According to GGA-PBEsol, V_{Cd}^0 in spinel cadmium chromium selenide [Fd-3m, cubic] (28 atoms/cell) has a net spin moment of the cell of 22 μB and a largest spin moment on one atom of 2.774 μB.

According to GGA-PBE, the (010) face of LaNiC2 (lanthanum nickel carbide) [Amm2, orthorhombic] (6.9 Å thick film) has a mean distance to the nearest neighbour of 1.833 Å, a distance between the film's outermost nuclei of 5.695 Å and a shortest distance between two atoms of 1.330 Å.